When SrPd$_{2}$As$_{2}$ (I4/mmm, #139) is calculated with DFT-PBEsol, the phonon-limited electrical resistivity at 300 K in the lowest-resistivity direction is 17.85 μΩ·cm, the resistivity anisotropy ρ$_{max}$/ρ$_{min}$ is 2.27, the ρ$_{ph}$(77 K) from Ziman's resistivity formula is 6.07 μΩ·cm, the phonon-limited TCR at 300 K is 0.34 % per K, the electron momentum relaxation time at 300 K (Drude model) is 7.2 fs and the Drude plasma frequency ω$_{p}$ from PBEsol is 4.88 eV.